DFT results

rev-vdW-DF2 predicts that the reaction Mo(cyclo[CCHCHCHCHCH])* → Mo* + cyclo[CCHCHCHCHCH]* on Mo(321) precovered with 7.2 C per nm² (1.11 nm² cell) (remark: this method puts whole depositions too far uphill; the surface itself rearranges; the layer rearranges into a higher form than its reference, and a lower one may exist) has a surface reaction energy ΔE, each adsorbate in its own cell of 0.09 eV.

r2SCAN+rVV10//rev-vdW-DF2 gives NH* + O* → OH* + N* on Si-terminated HfSi(210) (axes b < c < a) (remark: not checked against measurements) a surface reaction energy ΔE, each adsorbate in its own cell of 1.20 eV.

r2SCAN+rVV10 predicts that the etch step (*O)3Si(OH) + HF(g) → (*O)2SiF(OH) + *OH (HF breaking the Si-O back bond, with a neighbouring group of the surface as the proton's relay) on amorphous SiO2 surface with 1.4 free OH/nm² (initial d(Si-O) = 1.62, 1.64, 1.64, 1.66 Å at the reacting Si, 1.64 Å bond broken, cell area 1.45 nm²) (remark: not checked against measurements; one patch of a glass that a learned potential made; one site of one small amorphous model; other bonds change too; the surface is metastable, as it has a lower form) has a reaction energy from separated reactants to product of -1.12 eV.

r2SCAN+rVV10//rev-vdW-DF2 gives CH3CH(CH2)CH3* → CH3C(CH2)CH3* + H* on the Al-terminated NiAl(100) surface (remark: not checked against measurements) a surface reaction energy ΔE, each adsorbate in its own cell of -0.28 eV.

RPBE//rev-vdW-DF2 gives the reaction CH3C(CH2)OH* → CH3C(CH)OH* + H* on Al/Ru-terminated RuAl(110) (remark: not checked against measurements) a surface reaction energy ΔE, each adsorbate in its own cell of -0.37 eV.

rev-vdW-DF2 predicts that the reaction Si2H6* → 2 SiH3* on Si-terminated PtSi(011) (axes b < a < c) precovered with 6.3 Cl per nm² (1.58 nm² of surface per periodic cell) (remark: not checked against measurements; the surface itself rearranges) has a surface reaction energy ΔE, each adsorbate in its own cell of -0.41 eV.

RPBE//r2SCAN+rVV10 gives the reaction O-H* + O-Ta(NMe2)4* → (O)2Ta(NMe2)3* + HNMe2 (later ligand exchange; following O-H* + Ta(NMe2)5 → O-Ta(NMe2)4* + HNMe2; the grafted Ta is bonded to one O of the surface) on OH/H-terminated Si(100)-(2×1) (one of each per dimer, all OH on the same side of the dimer row) (calculated in a cell of 1.18 square nanometers) (remark: not checked against measurements; may be largely strain) a reaction energy to the separated products of -1.00 eV, a surface reaction energy before desorption of the gaseous product of -0.24 eV and an E_des of the gas-phase product of -0.76 eV.

RPBE//rev-vdW-DF2 predicts that SiH2Cl2* → SiH2Cl* + Cl* on CoSi2(111), Si-terminated, 1.8 PF3 nm⁻² precoverage (1.12 nm² of surface per periodic cell) (remark: not checked against measurements) has a surface reaction energy ΔE, each adsorbate in its own cell of -0.30 eV.

optB88-vdW//rev-vdW-DF2 gives AlH(CH3)Cl* → AlH(CH3)* + Cl* on the Al-terminated Ni2Al3(10-11) surface (remark: this method puts whole depositions too far uphill) a surface reaction energy ΔE, each adsorbate in its own cell of -0.03 eV.

r2SCAN+rVV10//rev-vdW-DF2 predicts that the reaction CH3CHC* → CH2CHC* + H* on Ir(100) (remark: not checked against measurements) has a surface reaction energy ΔE, each adsorbate in its own cell of -0.38 eV.

rev-vdW-DF2 predicts that the reaction CH3CH2CHCH2* → CH3CHCHCH2* + H* on Rh(100) (remark: not checked against measurements) has a surface reaction energy ΔE, each adsorbate in its own cell of -0.50 eV.

r2SCAN+rVV10 gives the reaction Si-N + H2S → Si-SH + H-N of one molecule with one Si-N bond in SiOCN (amorphous, 11 at% H, model formula Si40O40N18C10H14) (minimum from a search over such bonds) (remark: this method missed its lab check on reaction energies; the glass is a bond-switching model) an E(product) − E(empty glass) − E(free molecule) of -0.75 eV.

optB88-vdW//rev-vdW-DF2 predicts that the dissociation of adsorbed SiIOCH(CH3)2 into adsorbed SiOCH(CH3)2 and adsorbed I on the Si-terminated (021) surface of C49-TiSi2 (indexed with a < c < b) (remark: not checked against measurements) has a surface reaction energy ΔE, each adsorbate in its own cell of -0.62 eV.

r2SCAN+rVV10 predicts that the reaction Al-O + H2 → Al-H + H-O of one molecule with one Al-O bond in non-crystalline Al3O3N (typical-bond average, N = 3) (remark: this method missed its lab check on reaction energies; a learned potential made the glass; the search is unsure in glasses with a metal; at some sites the attacked bond doesn't fully break) has an E(product) − E(empty glass) − E(free molecule) of 2.09 eV.

RPBE//rev-vdW-DF2 gives the decomposition of CH3C(CH3)NC(CH2)NCH(CH2)CH2* into CH3C(CH2)NC(CH2)NCH(CH2)CH2* and H* over Ni/Si-terminated NiSi(010) (lattice constants ordered b < a < c) (remark: not checked against measurements; may include a sideways shift of the top layer, which this method favours) a surface reaction energy ΔE, each adsorbate in its own cell of -0.97 eV.

rev-vdW-DF2 predicts that SiH2I2* dissociating into SiH2I* and I* on Ru/Si-terminated RuSi (CsCl type) (110) precovered with 6.2 CO per square nanometre (0.97 nm² of surface per periodic cell) (remark: not checked against measurements; it may split as it lands) has a surface reaction energy ΔE, each adsorbate in its own cell of -0.98 eV.

r2SCAN+rVV10//rev-vdW-DF2 gives CH2CCHC(CH2)O(ads) → CH2CCHCCH2(ads) + O(ads) on Al/Cu-terminated η2-CuAl(001) in the b < c < a axis setting (remark: not checked against measurements) a surface reaction energy ΔE, each adsorbate in its own cell of 0.15 eV.

r2SCAN on r2SCAN+rVV10 geometries gives the reaction Se-Se + H2O → Se-OH + H-Se of one molecule with one Se-Se bond in non-crystalline As2Se3 (at one 2.36 Å bond picked for a low product, with the attacked Se bonded to 1 Se and 1 As, and the leaving Se to 1 Se and 1 As at an angle of 108° to the bond) (remark: the same calculation in r2SCAN+rVV10 missed its lab check on reaction energies; a learned potential made the glass) an E(product) − E(empty glass) − E(free molecule) of 1.10 eV.

rev-vdW-DF2//r2SCAN+rVV10 predicts that the reaction Br* + H* → HBr(g) (recombinative desorption) at facing atoms of two dimer rows (Ge-Br and Ge-H) on otherwise clean Ge(001)-(2×1) surface (cell cross-section 2.56 nm² parallel to the surface) (remark: not checked against measurements) has a ΔE_rxn (separated products) of 1.51 eV.

optB88-vdW//rev-vdW-DF2 predicts that the cleavage of CC(O)CHC(CF2)O* into CCCHC(CF2)O* and O* on the Al/Cu-terminated (101) surface of θ-phase CuAl2 (remark: not checked against measurements) has a surface reaction energy ΔE, each adsorbate in its own cell of -1.24 eV.

RPBE//r2SCAN+rVV10 gives the reaction CH3* + H* → CH4(g) (recombinative desorption) at two bonded surface atoms (Ga-CH3 and Sb-H) on otherwise bare GaSb(110) (cell cross-section 1.58 nm² parallel to the surface) (remark: not checked against measurements) a ΔE_rxn (separated products) of -0.85 eV, a surface reaction energy excluding product desorption of -0.72 eV and a desorption energy of the gas-phase product of -0.13 eV.

optB88-vdW//rev-vdW-DF2 predicts that the reaction Al(CH3CH(CH2)CH3)(N(CH3)2)* → Al(N(CH3)2)* + CH3CH(CH2)CH3* on Al-terminated D023-ZrAl3(110) (remark: this method puts whole depositions too far uphill) has a surface reaction energy ΔE, each adsorbate in its own cell of 0.65 eV.

HSE06-D3(BJ)//r2SCAN+rVV10 gives the reaction H* + H* → H2(g) (recombinative desorption) at two bonded surface atoms (Ga-H and N-H) on otherwise clean GaN(10-10), strained by +1.5% in its plane (1.35 nm² cell) (remark: not checked against measurements) a ΔE_rxn (separated products) of 1.99 eV, a surface reaction energy excluding product desorption of 1.82 eV and a desorption energy of the gas-phase product of 0.17 eV.

rev-vdW-DF2 gives SiCl3OH* → SiCl2OH* + Cl* on the Si-terminated Mo5Si3(110) surface (remark: not checked against measurements) a surface reaction energy ΔE, each adsorbate in its own cell of -1.65 eV.